Compound  Symmetry  Case  Theory  Remark  Formation energy [eV]
Sr₂ZrSnO₆  No. 87  neutral strontium vacancy, 30-atom cell, from the pure elements  DFT (PBE)  -  8.69
GaAlO3  R32  neutral O vacancy (site 2 of 2), 40-atom cell, from the pure elements  DFT (PBE)  -  4.70
ordered Ga₀.₅Al₁.₅O₃  No. 146  neutral aluminum vacancy (site 1 of 3), 40-atom cell, from the pure elements  DFT (r2SCAN)  -  12.85
Sb₂Te₃  No. 166  neutral tellurium antisite on the antimony site, under -1% of biaxial strain in the (0001) plane, 35-atom cell, Sb-rich  PET-OMat-S+D3(BJ) (machine-learned potential)  -  0.92
hexagonal InGaO₃  -  neutral gallium antisite on the indium site, 30-atom cell, from the pure elements  DFT (PBEsol)  -  -0.32
W₃MoSSe₇  No. 156  neutral selenium antisite on the tungsten site (site 1 of 3), 36-atom cell, from the pure elements  PET-OMat-S (machine-learned potential)  doubtful: it includes the strain energy of another functional's geometry  4.82
NbW₂MoSe₈  No. 187  neutral molybdenum antisite on the tungsten site, 36-atom cell, from the pure elements  rev-vdW-DF2  -  -0.41
W2SSeTe2  P3m1  neutral W vacancy (next to 3 S and 3 Se), 24-atom cell, from the pure elements  MACE-MPA-0 (machine-learned potential)  doubtful: it includes the strain energy of another functional's geometry  3.08
K₂TaNbO₆  No. 38  neutral oxygen self-interstitial, 30-atom cell, from the pure elements  DFT (r2SCAN)  -  1.78
Al₂NP  No. 8  neutral aluminum antisite on the phosphorus site, under -2.25% of biaxial strain in the (10-10) plane (on the ordered crystal's own axes), 32-atom cell, from the pure elements  MACE-MPA-0 (machine-learned potential)  -  1.93
ordered Ge₀.₄Sn₀.₆  No. 12  neutral tin vacancy (next to 4 Sn), 30-atom cell, Sn-rich  SevenNet-l3i5 (machine-learned potential)  -  0.72
Li2NbBiO6  R-3  neutral Li vacancy, 40-atom cell, from the pure elements  DFT (PBEsol)  -  5.16